Computed values

When B7N4P3 in R3m (+1.5% biaxial strain in the (0001) plane) is calculated with GGA-PBEsol, the strain along the (0001) plane normal is -0.460 %.

We ran r2SCAN meta-GGA on the Au-Ag-Bi compound AuAg2Bi2 in Cmce (-2.4% biaxial strain in the (100) plane) and found that its maximum first-shell Ag–neighbour separation r_max is 3.055 Å and its strain along the (100) plane normal is 2.427 %.

We ran r2SCAN meta-GGA on the Ti-Co-Bi compound TiCoBi in F-43m and found that its volume is 17.9 Å^3/atom.

When HfZrSi2O8 in I-4m2 (-3% biaxial strain in the (001) plane) is calculated with DFT-LDA, the strain along the (001) plane normal is 2.196 %.